Computed values

Compound & Case & Method & Remark & Standard Gibbs energy change at 25 °C [kJ/mol] \\
\hline
aqueous conversion of [Si(C4H4O5)(OH)2(H2O)] (trigonal bipyramidal, singlet, ligand bound by 1 alcohol O and 1 carboxyl O, protonated at carboxyl O) to [Si(C4H5O5)(OH)3] (tetrahedral, singlet, ligand bound by 1 alcohol O, protonated at carboxyl O ×2) & balanced by liquid water; ligand, in any protonation state: L-malate & ωB97M-V/SMD//B3LYP-D4 with 12 explicit outer waters and a learned potential's vibrations & not checked against measurements; unsure by about 10 kJ/mol & 9.0 \\
aqueous conversion of [Fe(CH3S)(H2O)5]²⁺ (octahedral, sextet, ligand bound by 1 thiol S) to [Fe(CH3S)(H2O)4]²⁺ (square pyramidal, sextet, ligand bound by 1 thiol S) & balanced by liquid water; ligand, in any protonation state: methanethiolate & LC-ωPBE-D3(BJ)/SMD//B3LYP-D4 with no outer waters & not checked against measurements; a ligand is largely a radical, so the oxidation state is only formal & 14.9 \\
aqueous conversion of [Ag(C3H4N2)(H2O)3]⁺ (roughly tetrahedral, singlet, ligand bound by 1 ring N, protonated at ring N) to [Ag(C3H4N2)(H2O)]⁺ (linear, singlet, ligand bound by 1 ring N, protonated at ring N) & balanced by liquid water; ligand, in any protonation state: pyrazole & ωB97M-V/SMD//B3LYP-D4 with no outer waters & not checked against measurements & -12.6 \\
aqueous conversion of [Fe(C2H6NO)(H2O)4]²⁺ (octahedral, sextet, ligand bound by 1 alcohol O and 1 amine N) to [Fe(C2H7NO)(OH)(H2O)4]²⁺ (octahedral, sextet, ligand bound by 1 alcohol O, protonated at amine N) & balanced by liquid water; ligand, in any protonation state: ethanolamine & r²SCAN-D4/SMD//B3LYP-D4 with no outer waters & not checked against measurements & -9.4 \\
the aqueous conversion of [NbF5(H2O)2] (capped trigonal prismatic, singlet) to [NbF5(H2O)] (octahedral, singlet) & balanced by liquid water & ωB97M-V/SMD//B3LYP-D4 with 12 explicit outer waters and a learned potential's vibrations & not checked against measurements; unsure by about 10 kJ/mol & 5.0 \\
the aqueous conversion of [Ti(H2O)6]³⁺ (octahedral, doublet) to [Ti(H2O)7]³⁺ (capped trigonal prismatic, doublet) & balanced by liquid water & ωB97M-V/SMD//B3LYP-D4 with no outer waters & not checked against measurements & 19.2 \\
the aqueous conversion of [Zn(C2H4NO2)(H2O)4]⁺ (octahedral, singlet, ligand bound by 1 amine N and 1 carboxyl O) to [Zn(C2H4NO2)(H2O)2]⁺ (tetrahedral, singlet, ligand bound by 1 amine N and 1 carboxyl O) & balanced by liquid water; ligand, in any protonation state: glycinate & ωB97M-V/SMD//B3LYP-D4 with no outer waters & not checked against measurements & 18.8 \\
aqueous conversion of [Ce(OH)3(H2O)4]⁺ (pentagonal bipyramidal, singlet) to [CeO(OH)(H2O)4]⁺ (octahedral, singlet) & water in the balanced reaction taken as liquid & LC-ωPBE-D3(BJ)/SMD//B3LYP-D4 with no outer waters & not checked against measurements & -26.5 \\
aqueous conversion of [Ce(C3H2O4)(OH)(H2O)6] (dodecahedral, doublet, ligand bound by 1 carboxyl O) to [Ce(C3H2O4)(OH)(H2O)4] (capped octahedral, doublet, ligand bound by 2 carboxyl O) & balanced by liquid water; ligand, in any protonation state: malonate & LC-ωPBE-D3(BJ)/SMD//B3LYP-D4 with no outer waters & not checked against measurements & -22.2 \\
conversion of singlet octahedral [SnCl(OH)$_4$(H$_2$O)]⁻ to singlet trigonal bipyramidal [SnCl(OH)$_4$]⁻ in aqueous solution & water in the balanced reaction taken as liquid & PBE0-D3(BJ)/SMD//B3LYP-D4 with no outer waters & not checked against measurements & -12.2 \\
aqueous conversion of [InCl(OH)(H2O)4]⁺ (octahedral, singlet) to [InCl(OH)(H2O)5]⁺ (pentagonal bipyramidal, singlet) & water in the balanced reaction taken as liquid & LC-ωPBE-D3(BJ)/SMD//B3LYP-D4 with no outer waters & not checked against measurements & 18.9 \\
the aqueous conversion of [Ni(C2H6O2)(H2O)4]²⁺ (octahedral, triplet, ligand bound by 2 alcohol OH, protonated at coordinated alcohol O ×2) to [Ni(C2H6O2)(H2O)5]²⁺ (octahedral, triplet, ligand bound by 1 alcohol OH, protonated at alcohol O and coordinated alcohol O) & balanced by liquid water; ligand, in any protonation state: ethylene glycol & ωB97M-V/SMD//B3LYP-D4 with 12 explicit outer waters and a learned potential's vibrations & not checked against measurements; unsure by about 10 kJ/mol & 8.0 \\
aqueous conversion of [Ba(C2H4NO2)(H2O)8]⁺ (distorted tricapped trigonal prismatic, singlet, ligand bound by 1 carboxyl O) to [Ba(C2H4NO2)(H2O)6]⁺ (dodecahedral, singlet, ligand bound by 2 carboxyl O) & balanced by liquid water; ligand, in any protonation state: glycinate & LC-ωPBE-D3(BJ)/SMD//B3LYP-D4 with no outer waters & not checked against measurements & -6.1 \\
aqueous conversion of [Bi(C2H3N3)(OH)(H2O)4]²⁺ (pentagonal pyramidal, singlet, ligand bound by 1 ring N, protonated at ring N) to [Bi(C2H3N3)(OH)(H2O)3]²⁺ (square pyramidal, singlet, ligand bound by 1 ring N, protonated at ring N) & balanced by liquid water; ligand, in any protonation state: 1,2,4-triazole & LC-ωPBE-D3(BJ)/SMD//B3LYP-D4 with no outer waters & not checked against measurements & -7.6 \\
the aqueous conversion of [Sc(NO3)(H2O)5]²⁺ (pentagonal bipyramidal, singlet, ligand bound by 2 O) to [Sc(NO3)(H2O)7]²⁺ (square antiprismatic, singlet, ligand bound by 1 O) & balanced by liquid water; ligand, in any protonation state: nitrate & PBE0-D3(BJ)/SMD//B3LYP-D4 with no outer waters & not checked against measurements & 36.9 \\
aqueous conversion of [In(C2H3O2)(OH)(H2O)4]⁺ (octahedral, singlet, ligand bound by 1 carboxyl O) to [In(C2H3O2)(OH)(H2O)3]⁺ (octahedral, singlet, ligand bound by 2 carboxyl O) & balanced by liquid water; ligand, in any protonation state: acetate & LC-ωPBE-D3(BJ)/SMD//B3LYP-D4 with no outer waters & not checked against measurements & -5.5 \\